Calculated properties

Pd⁻ formation from gaseous Pd(CO) by electron attachment with loss of neutral CO | ωB97M-V//ωB97X-D3(BJ) (remark: not checked against measurements) | thermodynamic threshold (T = 0 K) 1.32 eV
I in place of one Cu atom 4.1 Å below the Cu(111) surface | RPBE on rescaled rev-vdW-DF2 geometries (remark: the same calculation in rev-vdW-DF2 missed its lab check on pure metals) | reaction energy for substituting I for Cu, consuming HI(g) and yielding ½ H<sub>2</sub>(g) and Cu(s) 2.86 eV
Co adatom layer on Co/Si-terminated CoSi<sub>2</sub>(110), A = 1.21 nm² | optB88-vdW//rev-vdW-DF2 (remark: not checked against measurements; the surface itself rearranges; lies above a mixture of thinner and denser layers in rev-vdW-DF2) | mean formation energy per adsorbate at 9.9 per nm², against Co(s) 0.04 eV | mean formation energy per adsorbate at 14.8 per nm², against Co(s) 0.23 eV
B3 AlAs, In<sub>Al</sub> center, neutral charge state | PBEsol (partly with r²SCAN force constants) + T-matrix (remark: not checked against measurements) | frequency of resonant phonon scattering 1.8 THz